zinc-blende ZnTe, Nb_Zn / r2SCAN+rVV10 / QTAIM charge of the Nb atom with the defect in the +1 charge state 1.21 e / QTAIM charge of the Nb atom with the defect in the 0 charge state 1.02 e / QTAIM charge of the Nb atom with the defect in the -1 charge state 0.80 e